{"formula": "Mo (110), bare", "case": "reaction SiMe2(nBu)(NMe2) → C8H20NSi* + H* (by C-H scission; SiMe2(nBu)(NMe2) = butyl(dimethylamino)dimethylsilane), 1.12 nm² supercell", "xc": "RPBE//r²SCAN+rVV10", "remark": "not checked against measurements", "reaction energy with the products still adsorbed and the surface annealed, referenced to the separated reactants [eV]": 0.02}